CHCHC* → CCHC* + H* on Rh(111) already carrying 2.0 × 10¹⁴ CN/cm², 1.01 nm² surface supercell by rev-vdW-DF2 => C-H distance in the transition state (breaking bond) 1.64 Å, magnitude of the transition state's imaginary frequency (rigid slab) 809 cm-1, net Bader charge on the adsorbate in the transition state -0.48 e, zero-point correction to the forward barrier -0.14 eV
methylated amorphous SiO₂ with 2.8 Si-CH₃/nm² and 1.4 OH/nm² (model of SiOCH), reaction C-H* + RuO4 → C-(RuO4·H)* at a full inhibitor layer of butylphosphonic acid (bound by BuPO3H2 + OH* → PC4H10O3* + H2O; 0.7 per nm²), 1.45 nm² surface unit cell by HSE06-D3(BJ)//r2SCAN+rVV10 (remark: not checked against measurements; one patch of a glass that a learned potential made; the slab may have a lower form) => transition-state energy (relative to the separated reactants) 0.78 eV, activation barrier (from the adsorbed state) 1.26 eV, shift of the transition-state energy by the inhibitor (inhibited less uninhibited surface, each at its best site) 0.18 eV, reaction energy (from the separated reactants to the adsorbed products) -1.73 eV
gas-phase dissociation SnMeCl2 → SnMeCl + Cl by PBE0-D3(BJ)//ωB97X-D3(BJ) (remark: not checked against measurements) => bond dissociation energy at 0 K 2.59 eV
In impurity at the Σ5 (310)[001] symmetric tilt grain boundary in face-centered cubic Cu, replacing Cu at the most compressed boundary site, coverage of one solute atom per 0.81 nm² by r²SCAN (remark: this method missed its lab check) => segregation energy from a substitutional site in bulk Cu (negative if bound) -0.25 eV
InGaZnO₄ (amorphous, quench rate = 270 K/ps), O atom (bonded to 3 In and 1 Ga; 3.41 Å from the defect) at an O vacancy (charge +2; the missing O was bonded to 2 In and 1 Ga; nearest metals In at 2.6 Å, In at 2.6 Å, Zn at 2.8 Å, In at 2.9 Å and Ga at 3.1 Å) by HSE06 on r2SCAN geometries (remark: such values missed their lab check; a learned potential made the glass) => quadrupole coupling C_Q of ¹⁷O 2.00 MHz
amorphous In-Ga-Zn oxide (In:Ga:Zn = 2:1:2), O atom (bonded to 3 In; 1.67 Å from the defect) at interstitial H (charge -1; as a hydroxyl; nearest metals In at 2.6 Å, Zn at 2.7 Å, In at 2.7 Å, In at 2.7 Å and In at 2.8 Å) by r²SCAN (remark: such values missed their lab check; a learned potential made the glass; it may ionize in a larger cell; metals trap two of the electrons, and in HSE06 such forms are almost never as stable as charge +1; includes a lasting rearrangement of the glass) => quadrupole coupling C_Q of ¹⁷O 4.39 MHz, field-gradient asymmetry η 0.89
Sn-for-Ni substitution at the (110) twin boundary of MnP-structure NiSi, boundary loaded with 1.47 solute atoms per nm² by r2SCAN + Landauer transport (remark: this method missed its lab check on pure metals' clean boundaries; may not be converged) => specific resistance added to the clean boundary's 0.040 fΩ m², specific resistance 1.21 fΩ m², mean electron reflection probability 42.3 %, Landauer conductance per area 0.3495 ×10¹⁵ S/m²
clean α-Al₂O₃(0001) slab, C atom (in C2H5; bonded to 2 H and C, and to Al of the surface) of reacted GaEt3 (split into C4H10Ga (on Al and O) and C2H5 (on Al)), coverage 0.73 × 10¹⁴ cm⁻² by PBEsol ΔSCF on r2SCAN+rVV10 geometries (remark: its lab check passed, but had no case like this; other products may be lower) => core-level C 1s binding energy (from the vacuum level of the adsorbate-free surface, calibrated to one measured line) 288.22 eV
wurtzite Ga0.75Sc0.25N with Lu on 12.5% of the cation sites, stress-free, one quasi-random Ga30Sc12Lu6N48 cell, lowest unconstrained path found for polarization reversal in 48 formula units by r²SCAN (remark: not checked against measurements) => switching barrier 71.0 meV per formula unit
a-In-Ga-O (cation ratio In:Ga = 2:1), O atom (neighbours Ga at 1.86 Å (which has 4 O), Ga at 1.88 Å (4 O), In at 2.08 Å (5 O); 1.87 Å from the defect) at an O vacancy (charge +2; the missing O was bonded to 3 In and 1 Ga; nearest metals Ga at 2.1 Å, In at 2.4 Å, In at 2.6 Å, Ga at 3.2 Å and In at 3.3 Å) by r²SCAN (remark: such values missed their lab check; a learned potential made the glass) => quadrupole coupling C_Q of ¹⁷O 5.99 MHz, field-gradient asymmetry η 0.14
platinum (Pt) [Fm3̄m], Rh substituting for Pt at the unstable stacking fault for 1/6[112̄] slip on (111) by RPBE on r2SCAN geometries (remark: not checked against measurements) => segregation energy (on the site nearest the fault plane, negative if bound) 0.025 eV, segregation energy (on the lowest site near the fault, negative if bound) -0.016 eV
gaseous SiClBr3⁻, doublet, anion of: tribromochlorosilane by ωB97X-D3(BJ) => largest Br-Si-Cl angle 103 degrees
amorphous In-Ga-Zn oxide (In:Ga:Zn = 3:1:2), 24 Zn atoms, defect-free, quenched sample 2 by r²SCAN (remark: not checked against measurements; a learned potential made the glass) => standard deviation over atoms of the initial-state Zn 1s shift 0.20 eV, lowest initial-state Zn 1s binding-energy shift (relative to their mean) -0.35 eV, highest initial-state Zn 1s binding-energy shift (relative to their mean) 0.42 eV
SiMe3Cl adsorbed on hydroxylated wurtzite ZnO(0001), with 5.6 bridging OH per nm², molecular adsorption, coverage 0.92 nm⁻² by RPBE-D3//r2SCAN+rVV10 (remark: not checked against measurements; the slab has an unscreened polarization field; at best metastable, as a reacted form is lower in r2SCAN+rVV10) => adsorption energy (negative if bound) -0.72 eV
zinc-blende gallium arsenide [F4̄3m], F-for-As substitution, energetically preferred configuration in each charge state by r²SCAN => lowest principal value of the elastic dipole (positive if it expands the crystal) (charge 0) -12.2 eV, middle principal value of the elastic dipole (positive if it expands the crystal) (charge 0) -6.8 eV, highest principal value of the elastic dipole (positive if it expands the crystal) (charge 0) 1.7 eV
Ir vacancy on the Si-terminated (011) surface of MnP-type IrSi, most stable bulk-truncated termination by r²SCAN (remark: this method missed its lab check on pure metals' adatoms; the perfect crystal would probably distort at 0 K; a lower path may exist; the crystal distorts easily, so it may depend on the cell) => migration barrier (along [100]) 2.10 eV, migration barrier (across [100]) 2.73 eV
bare monoclinic HfO2(-111), surface O atom (bonded to 2 Hf, and to Ga of the adsorbate; level with the adsorbate-free surface's top heavy atom) beside intact adsorbed GaMe3, coverage 0.76 per nm² by r2SCAN ΔSCF on r2SCAN+rVV10 geometries (remark: its lab check passed, but had no case like this) => core-level O 1s binding energy (from the vacuum level of the adsorbate-free surface, calibrated to one measured line) 534.90 eV, core-level O 1s binding-energy shift (relative to the substrate's own line) -0.59 eV, initial-state part of the O 1s shift (relative to the substrate's own line) -0.77 eV, final-state (screening) part of the O 1s shift (relative to the substrate's own line) 0.18 eV
MgO with a hydroxylated (111) face carrying bridging OH at an areal density of 13.1 nm⁻², O atom (bonded to O of the surface; accepting 2 H bonds from O) of adsorbed atomic O, coverage 1.09 × 10¹⁴ cm⁻² by r2SCAN ΔSCF on r2SCAN+rVV10 geometries (remark: not checked against measurements; at best metastable, as a reacted form is lower; less sure, as electrons probably drifted into a level that the hole pulls down) => core-level O 1s binding-energy shift (relative to O bonded to 2 H in gaseous H2O) -6.11 eV, final-state (screening) part of the O 1s shift (relative to O bonded to 2 H in gaseous H2O) -3.28 eV
a-InGaZnO (In:Ga:Zn = 1:1:4), O atom (bonded to 1 Ga and 3 Zn; to 1 Ga and 2 Zn without the defect; 3.07 Å from the defect) at an O vacancy (charge 0; the missing O was bonded to 1 In, 1 Ga and 1 Zn; nearest metals Ga at 1.4 Å, Zn at 1.5 Å, In at 2.8 Å, Ga at 3.3 Å and Zn at 3.5 Å) by r²SCAN (remark: not checked against measurements; a learned potential made the glass; with the core hole its sign may differ) => initial-state O 1s binding-energy shift (relative to its element's mean in the defect-free film) 0.25 eV, initial-state O 1s binding-energy shift (relative to the same atom without the defect) 0.33 eV
gas-phase reaction SbMe2(iPr) → SbMe2 + iPr by PBE0-D3(BJ) => bond dissociation enthalpy at 298 K 213.0 kJ/mol, reaction entropy at 298 K and 1 bar 191 J/(mol K)
gaseous Mo(C2Me2)(CO)4, name: (2-butyne)tetracarbonylmolybdenum by ωB97M-V without VV10//ωB97X-D3(BJ) => dipole moment 3.61 D
beta-gallium oxide, O–O defect pair (Oᵢ–Oᵢ), defect charge -2, local symmetry Ci by r²SCAN => bond length O-O (at the defect) 1.421 Å, net spin moment 0 μB
ruthenium (Ru) [P6₃/mmc], copper solute on a ruthenium site at an edge ⟨a⟩ dislocation on the basal plane, dislocation with 1/3⟨11-20⟩ Burgers vector on the (0001) slip plane, line parallel to ⟨1-100⟩, supercell length 9.3 Å per defect along the line by r2SCAN on PBEsol geometries (remark: this method missed its lab check in other metals) => binding energy to the dislocation (positive if they attract) 0.91 eV
one Rh atom on a defect-free, freestanding hexagonal SiO₂ bilayer, at the energy maximum along the penetration reaction coordinate by r2SCAN+rVV10 => distance from the sheet's mid-plane 1.48 Å, Bader charge of Rh 0.05 e, Hirshfeld moment of Rh 0.95 μB, net spin moment 1 μB, shortest Rh-O distance 2.48 Å, shortest Rh-Si distance 2.98 Å
aqueous-phase ligand exchange between [WCl₅(H₂O)] and Cl⁻ yielding [WCl₆]⁻ + H₂O by r2SCAN-D4/SMD//B3LYP-D4 with no outer waters (remark: the same calculation in ωB97M-V/SMD missed its lab check; the method's mean absolute error on like measurements is 8.8 log units; a structure keeps a stray imaginary mode) => log10 of the binding constant at 25 °C 11.6
a shorted capacitor of polar (Pca21) HfO2 (111) between Ir(111) electrodes, 6 cation planes thick, fcc Ir strained to fit the film, abrupt single-domain model, polarization counted from cubic fluorite, planes counted from the interface that the polarization points away from by r2SCAN+rVV10 (remark: not checked against measurements) => mean cation Bader charge in cation plane 1 2.60 e, mean cation Bader charge in cation plane 2 2.66 e, mean cation Bader charge in cation plane 3 2.66 e, mean cation Bader charge in cation plane 4 2.66 e, mean cation Bader charge in cation plane 5 2.66 e, mean cation Bader charge in cation plane 6 2.55 e
PdSi [Pnma], Cl on Si's site by r2SCAN + defect scattering theory (remark: not checked against measurements) => residual resistivity in the dilute limit (averaged over directions) 38.6 μΩ cm per at.%, residual resistivity in the dilute limit (along a) 31.6 μΩ cm per at.%, residual resistivity in the dilute limit (along b) 36.0 μΩ cm per at.%, residual resistivity in the dilute limit (along c) 48.2 μΩ cm per at.%
gas-phase dissociation LaCl2(NEtMe) → LaCl2 + NEtMe by B2GP-PLYP-D3(BJ)//ωB97X-D3(BJ) (remark: not checked against measurements) => bond dissociation energy at 0 K 3.80 eV
clean Pt(111) vs. amorphous SiO₂ with 4.1 OH/nm², initial uptake of Mo(C6H6)2 with no inhibitor, 10 Pa precursor partial pressure by transition-state theory on rev-vdW-DF2//r2SCAN+rVV10 (no better than guessing on published processes) (remark: this method missed its lab check on sticking probabilities; first steps on ideal surfaces, not a film's selectivity; one patch of a glass that a learned potential made; the limits are for a further step that takes 1 s or no time; the slab has a lower form; this approach missed its lab check on selectivity; uptake on Pt(111) may be too high; uptake on SiO2 may be too low) => lower limit of log10 of the uptake rate on Pt(111) over that on SiO2 (150 °C) 4.5, lower limit of log10 of the uptake rate on Pt(111) over that on SiO2 (250 °C) 4.5, lower limit of log10 of the uptake rate on Pt(111) over that on SiO2 (350 °C) 4.4, upper limit of log10 of the uptake rate on Pt(111) over that on SiO2 (150 °C) 7.9, upper limit of log10 of the uptake rate on Pt(111) over that on SiO2 (250 °C) 9.8, upper limit of log10 of the uptake rate on Pt(111) over that on SiO2 (350 °C) 11.1
molybdenum (Mo) [Im3̄m], V substituting for Mo at the unstable stacking fault for 1/2[111̄] slip on (112) by r²SCAN => Bader charge of V (on the site nearest the fault plane) 0.65 e, distance from V to its nearest atom (on the site nearest the fault plane) 2.64 Å, Bader charge of V (far from the fault) 0.74 e, distance from V to its nearest atom (far from the fault) 2.708 Å, relaxation volume (far from the fault) -2.4 Å³
two-atom system of uncharged Na and Cl in free space, lowest-energy state found, with respect to the isolated atoms by scalar-relativistic CCSD(T) (remark: not checked against measurements) => interaction energy (1.5 Å apart) 5.408 eV, interaction energy (1.6 Å apart) 2.195 eV, interaction energy (1.8 Å apart) -1.633 eV, interaction energy (2 Å apart) -3.336 eV
γ-zirconium monohydride [P4₂/mmc] by RPBE//rev-vdW-DF2 (remark: not checked against measurements) => harmonic free energy of formation at 200 °C (from solid Zr and H2 gas at 1 bar) -0.172 eV/atom, harmonic free energy of formation at 300 °C (from solid Zr and H2 gas at 1 bar) -0.135 eV/atom, harmonic free energy of formation at 400 °C (from solid Zr and H2 gas at 1 bar) -0.097 eV/atom